{"formula": "trigonal B2CuLiSi2", "sg": "P-3m1, #164", "xc": "DFT (PBEsol)", "formation enthalpy [eV atom⁻¹]": 0.14}
{"formula": "orthorhombic Cl3Cs2I3Pb2", "sg": "Pmmm, #47", "xc": "DFT (PBE)", "atomic volume [Å3/atom]": 45.3}
{"formula": "orthorhombic HfO6Si2", "sg": "C222, #21", "xc": "HSEsol", "calculated minimum direct band gap [eV]": 6.883}
{"formula": "monoclinic GeSi5", "sg": "C2/m, #12", "case": "under biaxial strain of +3.6% in the (100) plane, other dimensions fixed", "xc": "DFT (PBEsol)", "mean nearest-neighbour distance [Å]": 2.407, "d_min(Ge–first shell) [Å]": 2.448, "first-shell Ge bond distance (max.) [Å]": 2.466}
{"formula": "tetragonal B2Fe2O6Sr", "sg": "I4/mcm, #140", "xc": "r2SCAN meta-GGA", "maximum local spin moment [μ_B]": 3.660}
{"formula": "Y2Al3BN6", "sg": "Cm", "xc": "r2SCAN meta-GGA", "directionally averaged hole effective mass (harmonic mean) [m₀]": 1.081}
{"formula": "Rb2SnF6", "sg": "Fm-3m", "xc": "SevenNet-0 (machine-learned potential)", "atomic volume [Å3/atom]": 20.3}
{"formula": "rhombohedral NaSbTe2", "sg": "R-3m, #166", "xc": "DFT (PBEsol)", "atomic volume [Å3/atom]": 30.9}
{"formula": "CdP", "sg": "Pbca", "xc": "PET-MAD-S 1.6 (machine-learned potential)", "atomic volume [Å3/atom]": 21.5}
{"formula": "monoclinic Ga2O3", "case": "+4.5% [100] uniaxial strain", "measured": "unstrained Ga2O3 (β, C2/m): smallest direct gap 4.9 eV (ARPES)", "xc": "HSE06@PBE", "calculated minimum direct band gap [eV]": 3.821}
{"formula": "monoclinic LaLiO2", "sg": "C2/m, #12", "xc": "MACE-MPA-0 (machine-learned potential)", "atomic volume [Å3/atom]": 18.0}
{"formula": "MoReS4", "case": "freestanding sheet, strained +1.5% along both in-plane axes", "xc": "r2SCAN+SOC", "electronic density of states near the Fermi level (within about 0.2 eV) [states/eV per atom]": 0.493}
{"formula": "orthorhombic B3O6Y", "sg": "Ibam, #72", "case": "under biaxial strain of +2.4% in the (100) plane", "xc": "r2SCAN meta-GGA", "atomic volume [Å3/atom]": 10.1}
{"formula": "hexagonal InLiO2", "sg": "P63/mmc, #194", "xc": "GW (G₀W₀@PBEsol)", "calculated minimum direct band gap [eV]": 3.285}
{"formula": "rhombohedral Al4AsGaP4", "sg": "R3m, #160", "case": "at 8 GPa", "xc": "DFT-LDA", "atomic volume [Å3/atom]": 18.8}
{"formula": "ordered WS0.5Se1.5", "case": "freestanding sheet, in-plane uniaxial ε = +1.6%, ⊥ shortest lattice translation, other dimensions kept constant", "xc": "r2SCAN meta-GGA", "mean nearest-neighbour distance [Å]": 2.477, "vertical distance between the top and bottom atoms [Å]": 3.360, "d_min(Se–first shell) [Å]": 2.531, "first-shell Se bond distance (max.) [Å]": 2.559}